First-principles data

1T-hafnium disulfide in #164 by PET-OMAD-S+D3(BJ) (machine-learned potential) => modulus of rigidity (Hill average) 33.06 GPa, Young's modulus E in the Hill approximation 81.13 GPa, elastic stiffness constant C11 143.0 GPa, elastic stiffness constant C12 27.77 GPa, elastic stiffness constant C13 21.59 GPa, elastic stiffness constant C33 58.53 GPa